First-principles data

A neutral missing Nb atom (v(Nb)) in Nb2CAs MAX phase (space group P6_3/mmc) (32-atom cell) was studied in vdW-DF-C09, where its density of electronic states g(E) within roughly 0.4 eV on either side of the Fermi level equals 0.298 states/eV per atom.